First-principles data

DFT-HSE06 run on β-Ga2O3 in C2/m, Al on Ga's site next to Be on Ga's site, charge +1, spin 1, on the Ga site with 4 O at a mean 1.84 Å and the Ga site with 6 O at a mean 2.00 Å, about C1 symmetry, nucleus: Ga with 4 O at 1.81 to 1.93 Å, 3.37 Å from the atom with the most spin finished: Voronoi atomic spin population ρ = -0.007 electrons, s-projected spin magnetization within the atom's PAW sphere = -0.004 electrons, local p-channel spin population (PAW-sphere projection) = -0.009 electrons, N_d↑ − N_d↓ in the atom's PAW sphere = 0.003 electrons